[r2SCAN meta-GGA] Ba2La2Cu2ZnSiO10 (Cc): energy of formation = -2.6 eV/atom
[r2SCAN meta-GGA] LaPtIn2 (Cmcm): energy of formation = -0.9 eV/atom
[r2SCAN+rVV10] KTaS3 (Cmc21): energy of formation = -1.3 eV/atom
[r2SCAN meta-GGA] CsCaFeTe3 (Cmcm): energy of formation = -1.0 eV/atom
[r2SCAN meta-GGA] SrAuP (P-6m2): energy of formation = -1.0 eV/atom
[vdW-DF-cx] alpha-ZrNI (Pmmn): energy of formation = -1.5 eV/atom
[r2SCAN+rVV10] Rb2TlIn2 (I4/mmm): energy of formation = -0.2 eV/atom
[DFT (PBE)] Gd2NCl2F (P-4m2): energy of formation = -2.4 eV/atom
[DFT (PBE)] Rh2Pt7B (R3m): energy of formation = -0.1 eV/atom
[r2SCAN meta-GGA] LiAu7 (Im-3m): energy of formation = -0.1 eV/atom
[r2SCAN+rVV10] LiGdF4 (I41/a): energy of formation = -4.0 eV/atom
[r2SCAN meta-GGA] LiReO4 (P63mc): energy of formation = -2.0 eV/atom; vs experiment: LiReO4 (phase not stated): formation enthalpy = -1060.4 kJ/mol, or -1.8317 eV/atom (298.15 K)